Formula  Space group  Case  Theory  Result
GdHO  Pnma  -  r²SCAN  maximum on-site magnetic moment 6.85 μB; magnetic polarization J 0.00 T; magnetic energy difference ΔE = E<sub>other</sub> − E<sub>FM</sub> (lowest-energy other order) -7 meV per magnetic atom
GaIn<sub>2</sub>Zn<sub>3</sub>As<sub>3</sub>Te<sub>3</sub>  Pmm2  -  G0W0 with spin-orbit coupling  computed band-gap energy 1.18 eV
LiCaMg4Cr4Si5O20(AsO4)  I-4c2  neutral O vacancy  r2SCAN+U  change in net spin moment caused by a single vacancy 0.00 μB
Mo<sub>3</sub>S<sub>3</sub>Br  R-3  -  r²SCAN  formation energy -0.81 eV per atom
CaSnF6  R-3  -  r2SCAN+rVV10  splitting between the lowest and next conduction bands at the conduction band minimum 4.23 eV; minimum VB1–VB2 splitting over states near the VBM 0.00 eV; hole effective mass in the lightest direction 18.05 m_0; hole effective mass in the heaviest direction 20.65 m_0; splitting between the spin-up and spin-down valence band maxima 0.00 eV; energy separation between the highest and second-highest valence bands at the VBM k-point 0.12 eV
lithium gallium nitride (Li<sub>3</sub>Ga<sub>2</sub>N<sub>3</sub>)  R-3m  -  HSE06  formation energy -0.48 eV per atom
LiBeVO4  R3  (11-20) surface  r²SCAN  surface energy σ 0.73 J m⁻²
Zn13TiO14  P1  -  r²SCAN  bulk modulus B<sub>0</sub> 141 GPa